Computed values

Within r2SCAN meta-GGA, BaMgZn2F8 (space group No. 2) is found to have a mean atoms-in-molecules (AIM) basin volume for Ba of 25.4 Å^3, a mean atoms-in-molecules (AIM) basin volume for Mg of 4.6 Å^3, a mean atoms-in-molecules (AIM) basin volume for Zn of 10.3 Å^3 and a mean atoms-in-molecules (AIM) basin volume for F of 14.7 Å^3.
Sc6BTe5 (space group No. 12) was studied in r2SCAN meta-GGA, where its mean atoms-in-molecules (AIM) basin volume for Sc equals 12.3 Å^3, its mean atoms-in-molecules (AIM) basin volume for B equals 24.7 Å^3 and its mean atoms-in-molecules (AIM) basin volume for Te equals 38.2 Å^3.